DFT results

## GaCoIO6 in P-31c
r²SCAN results
electric field gradient Vzz at Co: 9.40 ×10²¹ V/m²
EFG asymmetry parameter η at the Co site: 0.00
absolute value of eQV_zz/h at the cobalt nucleus: 95.4 MHz
highest NQR transition frequency for Co: 20.4 MHz
electric field gradient Vzz at Ga: 2.77 ×10²¹ V/m²
EFG asymmetry parameter η at the Ga site: 0.00

## GaPbIO6 in P312
r²SCAN results
minimum I–O interatomic distance: 1.89 angstrom
minimum Ga–O interatomic distance: 1.98 angstrom
minimum Pb–O interatomic distance: 2.55 angstrom

## HfSc2Ge2 in P4/mbm
r²SCAN results
wavelength of the dip in R(λ): 690 nm
reflectance R(λ_dip): 39 %

## Cs8OCl3F3 in R-3m
r2SCAN+rVV10 results
mean Bader effective charge QB of Cs: 0.83 e
mean Bader effective charge QB of O: -1.44 e
mean Bader effective charge QB of Cl: -0.85 e
mean Bader effective charge QB of F: -0.89 e